Simulation summary

niobium germanide (NbGe₂) [I4/mmm], +0.75% biaxial strain in the (001) plane by MACE-MPA-0 (machine-learned potential) -> volume per atom 17 Å³/atom
manganese rhodium silicide (MnRh₂Si) [Fm-3m] by r²SCAN -> heat of formation -0.7 eV/atom
Zn₄MgS₄Te [I-4m2] by r²SCAN -> electron band mass 0.20 m_e
niobium tungsten molybdenum sulfide (NbWMoS₆) [Cm] by HSE06 -> DOS near E_F (about ±0.2 eV) 0.235 states/eV per atom
rutile-type WO₂ by LDA (remark: doubtful: it includes the strain energy of another functional's geometry) -> relative energy vs. the R3m polymorph 5.51 meV atom⁻¹
Sn₂HfSiO₈ [Pmmm] by HSE06 -> density ρ 7.123 g/cc, mean NN distance 1.943 Å, a-axis lattice constant 6.158 Å, b lattice parameter 6.519 Å, lattice constant c 6.643 Å
potassium tantalum bromide (K₂TaBr₆) [Fm-3m], on the lattice of K2TaCl6 by PBEsol -> DOS near E_F (about ±0.2 eV) 0.608 states/eV per atom
Sn₂TeSe [P-6m2] by SevenNet-l3i5 (machine-learned potential) -> heat of formation -0.3 eV/atom
RuAu3Al4 [P4/mmm] by MACE-MPA-0 (machine-learned potential) -> c44 34.68 GPa, Voigt-Reuss-Hill Poisson ratio ν_VRH 0.426, isotropic aggregate V_P 4.034 km/s, shear sound speed (polycrystalline) 1.448 km/s, θ_D^el 196.9 K
CS2 [Pa-3] by r2SCAN+rVV10 -> volume per atom 15 Å³/atom
intermetallic TaCu₃ [Pmmn] by HSE06 -> DOS near E_F (about ±0.4 eV) 0.225 states/eV per atom
NbCr3Al2C2 [P3m1], -3% biaxial strain in the (0001) plane by PET-MAD-S 1.6 (machine-learned potential) -> volume per atom 11 Å³/atom
C₂H₈BrN [C2/m] by r2SCAN+D3(BJ) -> volume per atom 10 Å³/atom
Zr2Au4Mg3 [P-3m1] by r²SCAN -> density ρ 10.07 g/cc, mean NN distance 2.811 Å, a-axis lattice constant 4.663 Å, lattice constant c 9.135 Å, mean distance between the Mg site and its first-shell neighbors 3.052 Å
cubic perovskite NiSmO₃, started as P4/mmm by PBEsol (remark: doubtful: the cell's symmetry or starting geometry may have kept it from a lower structure) -> heat of formation -2.0 eV/atom
intermetallic Mn₇Pd₉ [I4/mmm], at 12 GPa by BEEF-vdW (remark: not the ground state) -> DOS near E_F (about ±0.4 eV) 0.445 states/eV per atom, spin polarisation near the Fermi level -30.81 %, maximum spin magnetic moment on a single atom 3.935 μ_B